Task: estimate the strained cells' stresses (r2SCAN+rVV10) result for Sr3Ga2P4 (C2/c).
Answer: longitudinal modulus CL as entered in AMSET 100 GPa

Q: What does strained cells' stresses (r2SCAN+rVV10) give for chalcostibite copper antimony disulfide?
A: The longitudinal modulus CL as entered in AMSET is 97 GPa.

Task: estimate the strained cells' stresses (r2SCAN+rVV10) result for ordered Hg0.5Zn0.5S (R3m).
Answer: longitudinal modulus CL as entered in AMSET 97 GPa

Task: estimate the strained cells' stresses (r2SCAN+rVV10) result for AsBiOSr4 (I4mm).
Answer: longitudinal modulus CL as entered in AMSET 85 GPa

Task: estimate the strained cells' stresses (r2SCAN) result for F6InLiZn (P321).
Answer: longitudinal modulus CL as entered in AMSET 109 GPa

Q: What does strained cells' stresses (r2SCAN+rVV10) give for RbYTe2 (P63/mmc)?
A: The longitudinal modulus CL as entered in AMSET is 57 GPa.

Task: estimate the strained cells' stresses (r2SCAN+rVV10) result for ordered Mg0.5Zn0.5S (Pna21) (temperature: 600, bands: hse06, carriers: holes, doping: 19).
Answer: longitudinal modulus CL as entered in AMSET 104 GPa

Task: estimate the strained cells' stresses (r2SCAN) result for ZnInAsS (R3m).
Answer: longitudinal modulus CL as entered in AMSET 101 GPa

Task: estimate the strained cells' stresses (r2SCAN) result for ordered Cd0.2Zn0.8Se (I-4m2).
Answer: longitudinal modulus CL as entered in AMSET 97 GPa

Task: estimate the strained cells' stresses (r2SCAN+rVV10) result for ordered InSe0.75S0.25 (Cm) (temperature: 900, bands: hse06, carriers: electrons, doping: 19).
Answer: longitudinal modulus CL as entered in AMSET 49 GPa

Q: What does strained cells' stresses (r2SCAN+rVV10) give for Tl2Cu2SnS4 (Ibam)?
A: The longitudinal modulus CL as entered in AMSET is 62 GPa.

Task: estimate the strained cells' stresses (r2SCAN+rVV10) result for wurtzite magnesium selenide (P63mc).
Answer: longitudinal modulus CL as entered in AMSET 74 GPa

Task: estimate the r2SCAN meta-GGA result for CuAlTe2 (I-42d) (temperature: 600, carriers: electrons, doping: 19).
Answer: longitudinal modulus CL as entered in AMSET 92 GPa

Task: estimate the strained cells' stresses (r2SCAN+U) result for Nb3O6Ti (R-3).
Answer: longitudinal modulus CL as entered in AMSET 269 GPa

Task: estimate the strained cells' stresses (r2SCAN) result for AgGa2NaO4 (P-3m1) (temperature: 900, bands: hse06, carriers: electrons, doping: 19).
Answer: longitudinal modulus CL as entered in AMSET 218 GPa

Task: estimate the strained cells' stresses (r2SCAN) result for ordered CuGa0.5Al0.5O2 (P-3m1) (temperature: 300, bands: hse06, carriers: holes, doping: 19).
Answer: longitudinal modulus CL as entered in AMSET 282 GPa

Q: What does strained cells' stresses (r2SCAN+rVV10) give for Cs2P2S6 (Immm)?
A: The longitudinal modulus CL as entered in AMSET is 21 GPa.

Task: estimate the r2SCAN meta-GGA result for chalcopyrite copper aluminum disulfide (I-42d) (temperature: 900, carriers: electrons, doping: 19).
Answer: longitudinal modulus CL as entered in AMSET 140 GPa

Task: estimate the strained cells' stresses (r2SCAN) result for Ga2N2Sr (R-3m).
Answer: longitudinal modulus CL as entered in AMSET 237 GPa

Task: estimate the strained cells' stresses (r2SCAN+rVV10) result for beryllium diphosphide (C2/c).
Answer: longitudinal modulus CL as entered in AMSET 200 GPa

Task: estimate the strained cells' stresses (r2SCAN) result for O3YZr (C2).
Answer: longitudinal modulus CL as entered in AMSET 276 GPa

Q: What does strained cells' stresses (r2SCAN+rVV10) give for Bi2Te2Se (R-3m) (temperature: 600, bands: hse06, carriers: holes, doping: 19)?
A: The longitudinal modulus CL as entered in AMSET is 54 GPa.

Task: estimate the strained cells' stresses (r2SCAN+rVV10) result for CsS4Sb2 (P-1).
Answer: longitudinal modulus CL as entered in AMSET 39 GPa

Task: estimate the strained cells' stresses (r2SCAN+U) result for As4Ca3Cu2O16 (P1).
Answer: longitudinal modulus CL as entered in AMSET 64 GPa